{"compound": "YAsTe", "space_group": "Pnma", "method": "hybrid DFT (HSE06)", "calculated band-gap energy [eV]": 0.58}
{"compound": "LuCu3O6", "space_group": "C2/m", "method": "DFT (r2SCAN)", "cell volume per atom [Å^3/atom]": 11.2}
{"compound": "Zr2TaSi2", "space_group": "Cmmm", "method": "DFT (r2SCAN)", "incompressibility [GPa]": 163}
{"compound": "ZrSn2O6", "space_group": "Pbcn", "method": "DFT (r2SCAN)", "density ρ [g/cm3]": 6.47, "formation energy with respect to competing phases [meV atom⁻¹]": 30, "E_coh [eV/atom]": 5.68}